reaction of H3PO4 with AlF2(H2O)–OAl(OH)2(H2O) (model compound for Al2O3) that cleaves the Al–O linkage in aqueous solution, explicit solvation by 3 further H2O, 1 mol dm⁻³ etchant, mechanism in which the metal first coordinates the new ligand; ωB97M-V/SMD//B3LYP-D4 (remark: this method missed its lab check; the change with temperature is unreliable; the metal has fewer neighbors than in many solids, so may react far more easily than its film; the metal may hold too few waters; ωB97M-V's barriers on metals are below measured ones; forms with a further bridge, which can be much lower, were left out); effective activation Gibbs energy at 80 °C (maximum rise above the lowest preceding minimum, reactants included) 35.8 kJ/mol; per-bond log10 TST rate (rate in s⁻¹) for 1 M etchant at T = 80 °C 7.6; effective activation Gibbs energy at 160 °C (maximum rise above the lowest preceding minimum, reactants included) 36.5 kJ/mol; per-bond log10 TST rate (rate in s⁻¹) for 1 M etchant at T = 160 °C 8.6
the aqueous cleavage of the Si-Si bond of Si(SiH3)F2-SiH3 (a cluster model of silicon) by H3PO4, 3 further explicit waters, etchant at 1 mol/L, associative path; ωB97M-V/SMD//B3LYP-D4 (remark: this method missed its lab check; the change with temperature is unreliable); effective activation Gibbs energy at 80 °C (maximum rise above the lowest preceding minimum, reactants included) 108.2 kJ/mol; per-bond log10 TST rate (rate in s⁻¹) for 1 M etchant at T = 80 °C -3.1; effective activation Gibbs energy at 160 °C (maximum rise above the lowest preceding minimum, reactants included) 124.8 kJ/mol; per-bond log10 TST rate (rate in s⁻¹) for 1 M etchant at T = 160 °C -2.1
aqueous reaction Si(NH2)F2-NH2 + F⁻ (Si–N cleavage, SiN_x cluster model), with 3 extra explicit water molecules and 1 M etchant, via an associative route; ωB97M-V/SMD//B3LYP-D4 (remark: this method missed its lab check; the change with temperature is unreliable; ωB97M-V's Si-N barriers are far below those from measured etch rates); effective activation Gibbs energy at 80 °C (maximum rise above the lowest preceding minimum, reactants included) 65.7 kJ/mol; per-bond log10 TST rate (rate in s⁻¹) for 1 M etchant at T = 80 °C 3.1
aqueous-phase reaction of OH⁻ and N(CH3)4⁺ with the silicon cluster model SiH2(SiH3)-SiH3 that breaks the Si–Si bond, 3 additional explicit water molecules, 1 M preassociated etchant, associative pathway; ωB97M-V/SMD//B3LYP-D4 (remark: this method missed its lab check; the change with temperature is unreliable); effective activation Gibbs energy at 80 °C (maximum rise above the lowest preceding minimum, reactants included) 56.4 kJ/mol; log10(k_Eyring/s⁻¹) per bond at 80 °C with 1 mol/L pre-associated etchant 4.5
Si-N bond breaking by F⁻(aq) in SiCN modeled as a Si(CH3)3-NHSiH3 cluster, 1 M etchant, +3 explicit H2O, direct reaction, no adduct formed; ωB97M-V/SMD//B3LYP-D4 (remark: this method missed its lab check; the change with temperature is unreliable; ωB97M-V's Si-N barriers are far below those from measured etch rates); effective activation Gibbs energy at 80 °C (maximum rise above the lowest preceding minimum, reactants included) 116.2 kJ/mol; per-bond log10 TST rate (rate in s⁻¹) for 1 M etchant at T = 80 °C -4.3
the aqueous oxidation of the Ge-Si bond of Ge(SiH3)2(OH)-SiH3 (a cluster model of SiGe) by H2O2, 3 further explicit waters, etchant at 1 mol/L, multistep oxidation; ωB97M-V/SMD//B3LYP-D4 (remark: this method missed its lab check; the change with temperature is unreliable; ωB97M-V's barriers for Ge and SiGe are far above those from measured etch rates); effective activation Gibbs energy at 80 °C (maximum rise above the lowest preceding minimum, reactants included) 114.8 kJ/mol; per-bond log10 TST rate (rate in s⁻¹) for 1 M etchant at T = 80 °C -4.1
hydrolytic Si–O bond scission by water alone in aqueous Si(OH)3-OTi(OH)3 (a molecular model of titanium silicate), microsolvated by 3 additional waters, in pure water, associative channel; ωB97M-V/SMD//B3LYP-D4 (remark: this method missed its lab check; the change with temperature is unreliable; the metal has fewer neighbors than in many solids, so may react far more easily than its film; the metal may hold too few waters; forms with a further bridge, which can be much lower, were left out); effective activation Gibbs energy at 80 °C (maximum rise above the lowest preceding minimum, reactants included) 78.9 kJ/mol; log10 of the pseudo-first-order Eyring rate constant per bond in s⁻¹ at 80 °C in pure water 1.2; effective activation Gibbs energy at 160 °C (maximum rise above the lowest preceding minimum, reactants included) 95.4 kJ/mol; log10 of the pseudo-first-order Eyring rate constant per bond in s⁻¹ at 160 °C in pure water 1.5
reaction of the SiGe model cluster Ge(SiH3)(OH)2-SiH3 with OH⁻ and N(CH3)4⁺ in water that breaks the Ge–Si bond, 3 additional explicit water molecules, 1 M preassociated etchant, associative pathway; ωB97M-V/SMD//B3LYP-D4 (remark: this method missed its lab check; the change with temperature is unreliable; ωB97M-V's barriers for Ge and SiGe are far above those from measured etch rates); effective activation Gibbs energy at 80 °C (maximum rise above the lowest preceding minimum, reactants included) 78.5 kJ/mol; log10(k_Eyring/s⁻¹) per bond at 80 °C with 1 mol/L pre-associated etchant 1.3
the aqueous cleavage of the Si-O bond of Si(OH)3-OSiH3 (a cluster model of SiO2) by acid hydrolysis with H3O⁺, no further explicit waters, etchant at 1 mol/L, associative path; ωB97M-V/SMD//B3LYP-D4 (remark: this method missed its lab check; the change with temperature is unreliable; with so few waters the separated reactants lie too high, so the etchant seems too reactive); effective activation Gibbs energy at 80 °C (maximum rise above the lowest preceding minimum, reactants included) 82.6 kJ/mol; per-bond log10 TST rate (rate in s⁻¹) for 1 M etchant at T = 80 °C 0.6; effective activation Gibbs energy at 160 °C (maximum rise above the lowest preceding minimum, reactants included) 91.6 kJ/mol; per-bond log10 TST rate (rate in s⁻¹) for 1 M etchant at T = 160 °C 1.9
aqueous reaction of [Al(OH)3-NH2]⁻, a cluster representing AlN in basic solution, with OH⁻ to cleave the Al-N bond, microsolvated by 3 additional H2O, c(etchant) = 1 mol/L, bond hydrolysis; ωB97M-V/SMD//B3LYP-D4 (remark: this method missed its lab check; the change with temperature is unreliable; continuum solvation is poor at so high a charge; the metal has fewer neighbors than in many solids, so may react far more easily than its film; the metal may hold too few waters; ωB97M-V's barriers on metals are below measured ones); effective activation Gibbs energy at 80 °C (maximum rise above the lowest preceding minimum, reactants included) 7.3 kJ/mol; per-bond log10 TST rate (rate in s⁻¹) for 1 M etchant at T = 80 °C 11.8
Si-O acid hydrolysis of Si(NHSiH3)2(OH)-OSiH3 (SiON cluster model) by H3O⁺(aq), with 3 extra explicit water molecules and 1 M etchant, via an associative route; ωB97M-V/SMD//B3LYP-D4 (remark: this method missed its lab check; the change with temperature is unreliable); effective activation Gibbs energy at 80 °C (maximum rise above the lowest preceding minimum, reactants included) 73.5 kJ/mol; per-bond log10 TST rate (rate in s⁻¹) for 1 M etchant at T = 80 °C 2.0; effective activation Gibbs energy at 160 °C (maximum rise above the lowest preceding minimum, reactants included) 92.4 kJ/mol; per-bond log10 TST rate (rate in s⁻¹) for 1 M etchant at T = 160 °C 1.8
aqueous cleavage of the Si-O bond of Si(OH)2-O in the ring Si(OH)2O(Si(OH)2O)2 (a cluster model of strained SiO2) by H3PO4, with 3 extra explicit water molecules and 1 M etchant, via an associative route; ωB97M-V/SMD//B3LYP-D4 (remark: this method missed its lab check; the change with temperature is unreliable); effective activation Gibbs energy at 80 °C (maximum rise above the lowest preceding minimum, reactants included) 89.7 kJ/mol; per-bond log10 TST rate (rate in s⁻¹) for 1 M etchant at T = 80 °C -0.4; effective activation Gibbs energy at 160 °C (maximum rise above the lowest preceding minimum, reactants included) 110.5 kJ/mol; per-bond log10 TST rate (rate in s⁻¹) for 1 M etchant at T = 160 °C -0.4
the aqueous cleavage of the Ge-N bond of Ge(OH)3-NHGe(OH)3 (a cluster model of the oxidised surface of a nitride of Ge) by H2O2 (keeping its O-O bond), 3 further explicit waters, etchant at 1 mol/L, associative path; ωB97M-V/SMD//B3LYP-D4 (remark: this method missed its lab check; the change with temperature is unreliable); effective activation Gibbs energy at 80 °C (maximum rise above the lowest preceding minimum, reactants included) 70.5 kJ/mol; per-bond log10 TST rate (rate in s⁻¹) for 1 M etchant at T = 80 °C 2.4
oxidative attack by aqueous H2O2 on the Ge–H bond of the Ge model cluster Ge(GeH3)(OH)2-H, 3 additional explicit water molecules, 1 M etchant, single-step oxidation; ωB97M-V/SMD//B3LYP-D4 (remark: this method missed its lab check; the change with temperature is unreliable; B3LYP-D4 and ωB97M-V disagree, so the saddle may be misplaced; probably too high, as this functional overestimates saddles with a long O-O bond; ωB97M-V's barriers for Ge and SiGe are far above those from measured etch rates); effective activation Gibbs energy at 80 °C (maximum rise above the lowest preceding minimum, reactants included) 172.5 kJ/mol; per-bond log10 TST rate (rate in s⁻¹) for 1 M etchant at T = 80 °C -12.6
aqueous Si–N cleavage of the Si(OH)3-NHSiH3 cluster model of SiN_x with water as the reactant and H2SO4 as the promoter, 3 additional explicit water molecules, 1 M preassociated etchant, associative pathway; ωB97M-V/SMD//B3LYP-D4 (remark: this method missed its lab check; the change with temperature is unreliable; ωB97M-V's Si-N barriers are far below those from measured etch rates); effective activation Gibbs energy at 80 °C (maximum rise above the lowest preceding minimum, reactants included) 39.7 kJ/mol; log10(k_Eyring/s⁻¹) per bond at 80 °C with 1 mol/L pre-associated etchant 7.0; effective activation Gibbs energy at 160 °C (maximum rise above the lowest preceding minimum, reactants included) 56.4 kJ/mol; log10(k_Eyring/s⁻¹) per bond at 160 °C with 1 mol/L pre-associated etchant 6.2
the aqueous cleavage of the Si-Si bond of Si(OH)F-Si on an edge of a ten-atom cage cut from silicon and capped with H, as on a (100) face (a cluster model of silicon) by F⁻, 3 further explicit waters, etchant at 1 mol/L, associative path; ωB97M-V/SMD//B3LYP-D4 (remark: this method missed its lab check; the change with temperature is unreliable); effective activation Gibbs energy at 80 °C (maximum rise above the lowest preceding minimum, reactants included) 31.6 kJ/mol; per-bond log10 TST rate (rate in s⁻¹) for 1 M etchant at T = 80 °C 8.2